First-principles data

Crystal & Case & Method & Remark & Result \\
\hline
zinc blende AlN co-doped with 25% Zn and 12.5% Ta on the cation sites & unstressed, disorder represented by a single Al$_{30}$Zn$_{12}$Ta$_6$N$_{48}$ quasirandom cell & r2SCAN+rVV10 & - & mean Al charge state from Bader partitioning, positive for electron loss 2.49 e; mean Ta charge state from Bader partitioning, positive for electron loss 2.46 e; mean Zn charge state from Bader partitioning, positive for electron loss 1.08 e; mean N charge state from Bader partitioning, positive for electron loss -2.14 e \\
amorphous SiN:H network in which H makes up 20% of the atoms (Si$_{44}$N$_{62}$H$_{26}$ cell) & reaction Si-H + H2O → Si-OH + H2 of one molecule with one Si-H bond, attack at a single representative 1.48 Å bond, on a four-coordinate Si with H at 1.48 Å and N at 1.74, 1.75 and 1.78 Å, departing H bound to 1 Si & transition-state theory on r2SCAN+rVV10 & not checked against measurements; the glass is a bond-switching model; no tunnelling or back reaction & log10 of the attempt frequency in s⁻¹ at 25 °C, including the zero-point energy factor 14.3; base-10 logarithm of the unimolecular rate constant in s⁻¹ for reaction of the pre-reactive complex at 400 °C -3.0; log10(r/s⁻¹) for the per-bond rate r at 400 °C and an equilibrium gas pressure of 1 bar -5.1; log10 of the attempt frequency in s⁻¹ at 400 °C, including the zero-point energy factor 13.1; base-10 logarithm of the unimolecular rate constant in s⁻¹ for reaction of the pre-reactive complex at 900 °C 3.5; log10(r/s⁻¹) for the per-bond rate r at 900 °C and an equilibrium gas pressure of 1 bar -0.4 \\
anatase-phase TiO$_2$ in which 4 Sc and 4 Sb replace Ti atoms in a cell of 8 formula units & minimum-energy configuration among those examined, no residual stress, sp. gr. I$\bar{4}$m2, anatase parent-cell axes (a ≤ b) & PBEsol on r2SCAN+rVV10 geometries & not checked against measurements & site-averaged aa component of the O Born effective charge tensor -2.22 e; ⟨Z*$_{bb}$⟩ of O -2.22 e; mean oxygen Born dynamical charge along c -2.03 e \\
the aqueous equilibrium [La(H2O)9]³⁺ + C2H4NO2⁻ ⇌ [La(C2H4NO2)(H2O)8]²⁺ + H2O & ligand, in any protonation state: glycinate & r2SCAN-D4/SMD//B3LYP-D4 with 12 explicit outer waters & the same calculation in ωB97M-V/SMD missed its lab check; the method's mean absolute error on like measurements is 1.9 log units & decadic logarithm of the complexation constant at 25 °C 2.7 \\
one Cs adatom on unsupported graphene with a hexagonal hexavacancy, one whole carbon ring taken out & at its adsorption site & r2SCAN+rVV10 & - & Bader charge on the Cs atom 0.84 e; Hirshfeld spin moment of Cs 0.02 μ_B; total magnetisation 1 μ_B; shortest cesium–carbon distance 3.15 Å \\
O in the asymmetric 52.2° Σ75 GB with boundary planes (3 $\bar{4}$ 0) and (2 $\bar{1}$1 10) in CsCl-structure NiAl & minimum-energy arrangement found, solute density 4.88 atoms nm⁻² & PBEsol + Landauer transport & the same calculation in r2SCAN missed its lab check on pure metals' clean boundaries; the solute changed the boundary's structure; a lower structure may exist; may not be converged & increase in resistance-area product over the clean boundary 0.531 fΩ m²; area-normalized resistance 1.22 fΩ m²; mean reflection coefficient for electrons arriving from the (3 $\bar{4}$ 0) grain 55.6 %; mean reflection coefficient for electrons arriving from the (2 $\bar{1}$1 10) grain 55.9 %; Landauer G/A 0.4572 ×10¹⁵ S/m² \\
gaseous WCl5(SMe2) & - & PBE0-D3(BJ) & - & r$_{min}$(W–Cl), centre to ligand 2.263 Å; d$_{max}$(W-Cl), center to ligand 2.324 Å; r(W-S) between the central atom and the ligand 2.607 Å; IAO partial charge of the central W atom 1.20 e; q(W) of the central atom from Bader analysis 2.31 e \\
low-density a-InGaZnO$_4$ (ρ = 4.75 g/cm³) & metal atom (of those within 4 Å) whose 1s level changes most at an O vacancy (charge +2) & HSE06 ΔSCF on r2SCAN geometries & not checked against measurements; a learned potential made the glass; some sites aren't minima in HSE06; some sites include a lasting rearrangement of the glass & site-to-site variation (1σ) in the In 3d core-level shift across the 12 sites where the atom in question is In 0.32 eV \\